DFT results

According to PBEsol, MgScIrGe [F-43m] (remark: doubtful) has an electron band mass of 0.24 m₀.